Compound  Symmetry  System  Functional  Remark  Result
molybdenum disilicide (MoSi2)  I4/mmm  freestanding 0.59 nm thick membrane with (101) surface orientation, made, 6-atomic-layer slab, both surfaces Si-terminated, unrelaxed spacing of 0.99 Å to the subsurface Mo layer, ordered O adlayer (7.4 atoms/nm²) on the top surface, T = 300 K, transport along [010]  PBEsol on rescaled r2SCAN geometries  not checked against measurements  width-normalized ballistic conductance at ΔE_F = -0.2 eV 4.58 G₀/nm; width-normalized ballistic conductance at ΔE_F = -0.1 eV 6.30 G₀/nm; width-normalized ballistic conductance at ΔE_F = +0.1 eV 4.23 G₀/nm; width-normalized ballistic conductance at ΔE_F = +0.2 eV 3.32 G₀/nm
copper (Cu)  Fm-3m  freestanding 0.21 nm thick membrane with (111) surface orientation, made, 1-atomic-layer slab, [1-21] transport direction, 300 K  r²SCAN  not checked against measurements  width-normalized ballistic conductance at ΔE_F = -0.2 eV 3.18 G₀/nm; width-normalized ballistic conductance at ΔE_F = -0.1 eV 3.23 G₀/nm; width-normalized ballistic conductance at ΔE_F = +0.1 eV 3.31 G₀/nm; width-normalized ballistic conductance at ΔE_F = +0.2 eV 3.34 G₀/nm
tungsten (W)  Im-3m  freestanding 0.67 nm thick membrane with (110) surface orientation, made, slab of 3 atomic layers, ordered Cl adlayer (7 atoms/nm²) on the top surface, 300 K, transport along [1-1-1]  RPBE on rescaled r2SCAN geometries  not checked against measurements; the adsorbed atoms are so close that they probably repel and overlap  width-normalized ballistic conductance at ΔE_F = -0.2 eV 8.91 G₀/nm; width-normalized ballistic conductance at ΔE_F = -0.1 eV 8.47 G₀/nm; width-normalized ballistic conductance at ΔE_F = +0.1 eV 9.16 G₀/nm; width-normalized ballistic conductance at ΔE_F = +0.2 eV 8.56 G₀/nm
CoAl  Pm-3m  free-standing 1.27 nm thick (100) film, 9 atomic layers, both faces Al-terminated, 300 K, current along [011]  RPBE on rescaled PBEsol geometries  not checked against measurements  width-normalized ballistic conductance at ΔE_F = -0.2 eV 9.41 G₀/nm; width-normalized ballistic conductance at ΔE_F = -0.1 eV 9.16 G₀/nm; width-normalized ballistic conductance at ΔE_F = +0.1 eV 10.6 G₀/nm; width-normalized ballistic conductance at ΔE_F = +0.2 eV 13.0 G₀/nm
titanium disilicide (TiSi2)  Fddd  freestanding 0.21 nm thick membrane with (001) surface orientation, made, 1 atomic layer thick, T = 300 K, transport along [100], axes chosen so that a < b < c  RPBE on rescaled r2SCAN geometries  not checked against measurements  ballistic Landauer conductance per width 3.62 G₀/nm; Sharvin conductance per unit area 1.30 ×10¹⁵ S/m²; ratio of ballistic conductance per cross-sectional area to that of the bulk 1.97; fraction of bulk conductivity at the same constant scattering time 2.20; ratio of majority-spin to total ballistic conductance 48 %
WSi2  I4/mmm  free-standing 0.59 nm thick (101) film, 6 atomic layers, both faces Si-terminated and cut 0.99 Å above the next W layer, 300 K, current along [010]  r²SCAN  not checked against measurements  width-normalized ballistic conductance at ΔE_F = -0.2 eV 6.47 G₀/nm; width-normalized ballistic conductance at ΔE_F = -0.1 eV 6.96 G₀/nm; width-normalized ballistic conductance at ΔE_F = +0.1 eV 4.87 G₀/nm; width-normalized ballistic conductance at ΔE_F = +0.2 eV 3.43 G₀/nm
PtAl  P213  freestanding 0.98 nm thick membrane with (100) surface orientation, made, 8 atomic layers, both surfaces Al/Pt-terminated and cut 0.92 Å above the next Al/Pt plane, T = 300 K, transport along the higher-conductivity in-plane <100> direction  PBEsol on rescaled r2SCAN geometries  not checked against measurements  ballistic Landauer conductance per width 5.36 G₀/nm; Sharvin conductance per unit area 0.426 ×10¹⁵ S/m²; ratio of ballistic conductance per cross-sectional area to that of the bulk 2.04; fraction of bulk conductivity at the same constant scattering time 1.87
gold (Au)  Fm-3m  freestanding 3.06 nm thick membrane with (110) surface orientation, made, d = 21 ML, current parallel to [001], T = 300 K  r²SCAN  not checked against measurements  ballistic Landauer conductance per width 29.6 G₀/nm; Sharvin conductance per unit area 0.747 ×10¹⁵ S/m²; ratio of ballistic conductance per cross-sectional area to that of the bulk 0.862; fraction of bulk conductivity at the same constant scattering time 0.747
molybdenum (Mo)  Im-3m  freestanding 2.9 nm thick membrane with (110) surface orientation, made, d = 13 ML, current parallel to [001], T = 300 K  r²SCAN  not checked against measurements  ballistic Landauer conductance per width 47.7 G₀/nm; Sharvin conductance per unit area 1.27 ×10¹⁵ S/m²; ratio of ballistic conductance per cross-sectional area to that of the bulk 1.03; fraction of bulk conductivity at the same constant scattering time 0.933
Rh  Fm-3m  free-standing 1.35 nm thick (110) film, 10 atomic layers, 300 K, current along [1-10]  PBEsol + non-self-consistent spin-orbit coupling on rescaled r2SCAN geometries  not checked against measurements; functionals differ widely on its moments  width-normalized ballistic conductance at ΔE_F = -0.2 eV 28.5 G₀/nm; width-normalized ballistic conductance at ΔE_F = -0.1 eV 28.5 G₀/nm; width-normalized ballistic conductance at ΔE_F = +0.1 eV 27.5 G₀/nm; width-normalized ballistic conductance at ΔE_F = +0.2 eV 28.3 G₀/nm
Ag  Fm-3m  free-standing 3.08 nm thick (100) film, 15 atomic layers, 300 K, current along [011]  RPBE on rescaled r2SCAN geometries  not checked against measurements  width-normalized ballistic conductance at ΔE_F = -0.2 eV 33.9 G₀/nm; width-normalized ballistic conductance at ΔE_F = -0.1 eV 34.0 G₀/nm; width-normalized ballistic conductance at ΔE_F = +0.1 eV 33.9 G₀/nm; width-normalized ballistic conductance at ΔE_F = +0.2 eV 34.4 G₀/nm
molybdenum phosphide (MoP)  P-6m2  freestanding 1.12 nm thick membrane with (10-10) surface orientation, made, asymmetric slab of 8 atomic layers, ordered N adlayer of 9.7 atoms/nm² on the P-terminated top surface, T = 300 K, transport along [1-210]  PBEsol + non-self-consistent spin-orbit coupling on rescaled r2SCAN geometries  not checked against measurements  width-normalized ballistic conductance at ΔE_F = -0.2 eV 9.81 G₀/nm; width-normalized ballistic conductance at ΔE_F = -0.1 eV 9.15 G₀/nm; width-normalized ballistic conductance at ΔE_F = +0.1 eV 8.32 G₀/nm; width-normalized ballistic conductance at ΔE_F = +0.2 eV 8.13 G₀/nm
TiSi  Pnma  free-standing 0.5 nm thick (001) film, 8 atomic layers, both faces Si/Ti-terminated and cut 1.13 Å above the next Si/Ti layer, 300 K, current along [100]  PBEsol on rescaled r2SCAN geometries  not checked against measurements  ballistic Landauer conductance per width 2.66 G₀/nm; Sharvin conductance per unit area 0.414 ×10¹⁵ S/m²; ratio of ballistic conductance per cross-sectional area to that of the bulk 1.63; fraction of bulk conductivity at the same constant scattering time 1.33
ruthenium aluminide (RuAl)  Pm-3m  freestanding 0.78 nm thick membrane with (111) surface orientation, made, conduction along [1-21] at 300 K, ordered array of 6.5 oxygen adatoms per nm² on the upper face of 9 atomic layers ending in aluminum on both sides  PBEsol on rescaled r2SCAN geometries  not checked against measurements  width-normalized ballistic conductance at ΔE_F = -0.2 eV 5.99 G₀/nm; width-normalized ballistic conductance at ΔE_F = -0.1 eV 5.20 G₀/nm; width-normalized ballistic conductance at ΔE_F = +0.1 eV 5.36 G₀/nm; width-normalized ballistic conductance at ΔE_F = +0.2 eV 5.97 G₀/nm
tantalum phosphide (TaP)  I41md  freestanding 1.71 nm thick membrane with (001) surface orientation, made, non-symmetric slab, 12 layers of atoms with tantalum topmost, at 300 K, current parallel to the less resistive <100> axis in the film plane  PBEsol on rescaled r2SCAN geometries  not checked against measurements; functionals differ widely on its moments  ballistic Landauer conductance per width 11.3 G₀/nm; Sharvin conductance per unit area 0.516 ×10¹⁵ S/m²; ratio of ballistic conductance per cross-sectional area to that of the bulk 10.1; fraction of bulk conductivity at the same constant scattering time 6.95
nickel monoaluminide (NiAl)  Pm-3m  freestanding 1.07 nm thick membrane with (111) surface orientation, made, conduction along [10-1] at 300 K, ordered array of 7.1 chlorine adatoms per nm² on the upper face of 13 atomic layers ending in aluminum on both sides  RPBE on rescaled r2SCAN geometries  not checked against measurements  ballistic Landauer conductance per width 9.39 G₀/nm; Sharvin conductance per unit area 0.665 ×10¹⁵ S/m²; ratio of ballistic conductance per cross-sectional area to that of the bulk 0.667; fraction of bulk conductivity at the same constant scattering time 0.547; ballistic conductance relative to the clean film along the same crystal direction 0.950